InLuGe2O7 [C2/m] by GGA-PBEsol -> ρ 6.245 g/cc, mean nearest-neighbour distance 1.831 Å, unit-cell parameter a 10.78 Å, b 8.919 Å, c-axis lattice parameter 6.734 Å, angle between the a and c axes of the conventional cell 116.0 degrees